- CuPd3Zn5 in I4mm: r²SCAN spectral bandwidth of optical hyperbolicity 0.00 eV, metric chroma (C*) 15, lightness L* 87, a* 1, b* value 15, smallest principal plasma frequency ħω_p 5.36 eV
- CuScSn in F-43m: r²SCAN magnetic moment 0.00 μB/atom
- In2AlAs3 in I-4m2: HSEsol magnetic moment 0.00 μB/atom
- Co2CuO4 in I4_1/amd: r2SCAN+U magnetic moment 0.00 μB/atom
- In2O4Pb in Pnma, carriers: holes: HSE smallest principal hole effective mass (HSE06) 0.77 m0, HSE06 hole effective mass along the heaviest direction 3.20 m0, assured hole density-of-states effective mass (HSE06) 2.57 m0, p-type Fermi surface complexity factor calculated with the HSE06 hybrid functional 2.7, assured hole Fermi surface complexity factor (HSE06) 2.7, smallest HSE06-calculated vertical energy distance from the hole band to the next band near the VB edge 0.01 eV
- AsPd5Tl in P4/mmm: r2SCAN+rVV10 E_form -0.28 eV per atom
- BiRh6Sn5 in P-6: anisotropic Eliashberg theory in r2SCAN superconducting transition temperature from anisotropic Eliashberg theory with the r2SCAN functional 0.0 K
- Au2S in Pn-3m: r2SCAN+rVV10 ρ_calc 9.77 g cm⁻³, energy above the convex hull of competing phases 27 meV/atom, cohesive energy 3.60 eV per atom [measured: density = 11 g/cm³ (cubic, 298 K)]
- N4ScTa2Zr in P-3m1: r²SCAN average volume per atom 11.0 Å³ per atom
- ordered Ag2Mg0.5Cd0.5GeTe4 in P-4: r²SCAN average volume per atom 32.1 Å³ per atom
- TeO2 in I41/amd, wavelength: 193: HSE real part of the complex refractive index at 193 nm from HSE06 bands 2.15, birefringence at 193 nm from the HSE06 band structure 0.232
- B2C2Hf2Zr in R3m: r²SCAN bulk modulus B 240 GPa
- Pb3SbTe2 in P-3m1: r2SCAN+rVV10 E_form -0.26 eV per atom
- ordered Ga1.5Al1.5O4 in P-1: HSE κph at room temperature along the most thermally conductive direction, from the BTE at the HSE06 level 21.68 W/(m·K)
- OsRu3Si4 (100) in Im-3m: GGA-PBEsol E_vac − EF 4.60 eV
- O8PdRe2 in C222_1: G0W0 with the Bethe-Salpeter equation (from r2SCAN) computed Eg^opt (G0W0+BSE) 1.86 eV, lowest zero-momentum exciton energy EX (G0W0/BSE) 1.88 eV, S1 exciton binding energy on the G₀W₀ band structure 1.29 eV